Formula  Symmetry  System  Functional  Remark  Result
Ga3AlN4  I-42m, #121  temperature: 300  Boltzmann equation in the hybrid HSE06  -  directionally averaged HSE06 κL at 300 K 123.1 W/mK; lowest directional lattice thermal conductivity at 300 K from the Boltzmann transport equation with HSE06 121.09 W/mK; κL,max/κL,min at 300 K (HSE06, BTE) 1.02; avg. phonon linewidth/frequency (300 K, BTE, HSE06) 0.33 %; wave-like tunneling fraction of κL at 300 K from the Boltzmann transport equation with HSE06 0.16 %
Al2HfTi2O9  R-3c, #167  temperature: 300  Boltzmann equation in the hybrid HSE06  -  directionally averaged HSE06 κL at 300 K 6.8 W/mK; lowest directional lattice thermal conductivity at 300 K from the Boltzmann transport equation with HSE06 6.57 W/mK; κL,max/κL,min at 300 K (HSE06, BTE) 1.05; avg. phonon linewidth/frequency (300 K, BTE, HSE06) 1.73 %; wave-like tunneling fraction of κL at 300 K from the Boltzmann transport equation with HSE06 9.71 %
BeB2S4  I-4  temperature: 300  Boltzmann equation in the hybrid HSE06  -  directionally averaged HSE06 κL at 300 K 63.2 W/mK; lowest directional lattice thermal conductivity at 300 K from the Boltzmann transport equation with HSE06 56.17 W/mK; κL,max/κL,min at 300 K (HSE06, BTE) 1.37; avg. phonon linewidth/frequency (300 K, BTE, HSE06) 0.34 %; wave-like tunneling fraction of κL at 300 K from the Boltzmann transport equation with HSE06 0.18 %
YCuO2  Pnnm  temperature: 300  Boltzmann equation in the hybrid HSE06  -  directionally averaged HSE06 κL at 300 K 5.8 W/mK; lowest directional lattice thermal conductivity at 300 K from the Boltzmann transport equation with HSE06 4.92 W/mK; κL,max/κL,min at 300 K (HSE06, BTE) 1.30; avg. phonon linewidth/frequency (300 K, BTE, HSE06) 3.04 %; wave-like tunneling fraction of κL at 300 K from the Boltzmann transport equation with HSE06 4.69 %
AlGe2P  R3m  temperature: 300  Boltzmann equation in the hybrid HSE06  -  directionally averaged HSE06 κL at 300 K 49.3 W/mK; lowest directional lattice thermal conductivity at 300 K from the Boltzmann transport equation with HSE06 36.83 W/mK; κL,max/κL,min at 300 K (HSE06, BTE) 1.51; avg. phonon linewidth/frequency (300 K, BTE, HSE06) 0.35 %; wave-like tunneling fraction of κL at 300 K from the Boltzmann transport equation with HSE06 0.17 %
GaAlO3  R-3  temperature: 300  Boltzmann equation in the hybrid HSE06  -  directionally averaged HSE06 κL at 300 K 15.7 W/mK; lowest directional lattice thermal conductivity at 300 K from the Boltzmann transport equation with HSE06 15.00 W/mK; κL,max/κL,min at 300 K (HSE06, BTE) 1.14; avg. phonon linewidth/frequency (300 K, BTE, HSE06) 1.30 %; wave-like tunneling fraction of κL at 300 K from the Boltzmann transport equation with HSE06 3.00 %
LiCaN  Pna2_1, #33  temperature: 300  Boltzmann equation in the hybrid HSE06  -  directionally averaged HSE06 κL at 300 K 1.95 W/mK; lowest directional lattice thermal conductivity at 300 K from the Boltzmann transport equation with HSE06 1.32 W/mK; κL,max/κL,min at 300 K (HSE06, BTE) 1.86; avg. phonon linewidth/frequency (300 K, BTE, HSE06) 4.24 %; wave-like tunneling fraction of κL at 300 K from the Boltzmann transport equation with HSE06 31.57 %
CdZnSe2  P-4m2, #115  temperature: 300  Boltzmann equation in the hybrid HSE06  -  directionally averaged HSE06 κL at 300 K 7.8 W/mK; lowest directional lattice thermal conductivity at 300 K from the Boltzmann transport equation with HSE06 7.60 W/mK; κL,max/κL,min at 300 K (HSE06, BTE) 1.05; avg. phonon linewidth/frequency (300 K, BTE, HSE06) 1.67 %; wave-like tunneling fraction of κL at 300 K from the Boltzmann transport equation with HSE06 0.96 %
Ag4HgP12  P2_1/c, #14  temperature: 300  Boltzmann equation in the hybrid HSE06  -  directionally averaged HSE06 κL at 300 K 0.88 W/mK; lowest directional lattice thermal conductivity at 300 K from the Boltzmann transport equation with HSE06 0.82 W/mK; κL,max/κL,min at 300 K (HSE06, BTE) 1.17; avg. phonon linewidth/frequency (300 K, BTE, HSE06) 3.10 %; wave-like tunneling fraction of κL at 300 K from the Boltzmann transport equation with HSE06 20.00 %
AlRhO3  R3c, #161  temperature: 300  Boltzmann equation in the hybrid HSE06  -  directionally averaged HSE06 κL at 300 K 37.9 W/mK; lowest directional lattice thermal conductivity at 300 K from the Boltzmann transport equation with HSE06 36.64 W/mK; κL,max/κL,min at 300 K (HSE06, BTE) 1.11; avg. phonon linewidth/frequency (300 K, BTE, HSE06) 0.60 %; wave-like tunneling fraction of κL at 300 K from the Boltzmann transport equation with HSE06 0.58 %
CsCuO  I4/mmm, #139  temperature: 300  Boltzmann equation in the hybrid HSE06  -  directionally averaged HSE06 κL at 300 K 0.87 W/mK; lowest directional lattice thermal conductivity at 300 K from the Boltzmann transport equation with HSE06 0.86 W/mK; κL,max/κL,min at 300 K (HSE06, BTE) 1.02; avg. phonon linewidth/frequency (300 K, BTE, HSE06) 4.55 %; wave-like tunneling fraction of κL at 300 K from the Boltzmann transport equation with HSE06 17.26 %
PtSbAs  Pca2_1, #29  temperature: 300  Boltzmann equation in the hybrid HSE06  k-mesh untested  directionally averaged HSE06 κL at 300 K 22.6 W/mK; lowest directional lattice thermal conductivity at 300 K from the Boltzmann transport equation with HSE06 22.10 W/mK; κL,max/κL,min at 300 K (HSE06, BTE) 1.05
Lu2O2(O2)  C2/m, #12  temperature: 300  Boltzmann equation in the hybrid HSE06  -  directionally averaged HSE06 κL at 300 K 19.1 W/mK; lowest directional lattice thermal conductivity at 300 K from the Boltzmann transport equation with HSE06 16.66 W/mK; κL,max/κL,min at 300 K (HSE06, BTE) 1.24; avg. phonon linewidth/frequency (300 K, BTE, HSE06) 1.26 %; wave-like tunneling fraction of κL at 300 K from the Boltzmann transport equation with HSE06 0.87 %
HfZr2O3  P-62m, #189  temperature: 300  Boltzmann equation in the hybrid HSE06  k-mesh untested  directionally averaged HSE06 κL at 300 K 22.9 W/mK; lowest directional lattice thermal conductivity at 300 K from the Boltzmann transport equation with HSE06 18.94 W/mK; κL,max/κL,min at 300 K (HSE06, BTE) 1.31
Be4WO7  F-43m  temperature: 300  Boltzmann equation in the hybrid HSE06  -  directionally averaged HSE06 κL at 300 K 40.3 W/mK; lowest directional lattice thermal conductivity at 300 K from the Boltzmann transport equation with HSE06 40.30 W/mK; κL,max/κL,min at 300 K (HSE06, BTE) 1.00; avg. phonon linewidth/frequency (300 K, BTE, HSE06) 0.60 %; wave-like tunneling fraction of κL at 300 K from the Boltzmann transport equation with HSE06 2.00 %
LaLuSc2O6  Pmc21  temperature: 300  Boltzmann equation in the hybrid HSE06  -  directionally averaged HSE06 κL at 300 K 1.97 W/mK; lowest directional lattice thermal conductivity at 300 K from the Boltzmann transport equation with HSE06 1.69 W/mK; κL,max/κL,min at 300 K (HSE06, BTE) 1.28; avg. phonon linewidth/frequency (300 K, BTE, HSE06) 4.70 %; wave-like tunneling fraction of κL at 300 K from the Boltzmann transport equation with HSE06 27.00 %